HSE06@PBE predicts that Pb₅Ge₃O₈ [Cm, No. 8] (at 1 GPa) has a calculated min. direct gap of 1.961 eV.
PBE0@PBE predicts that YLuO3 [P3m1] (-3% biaxial strain in the (0001) plane) has a calculated min. direct gap of 6.791 eV.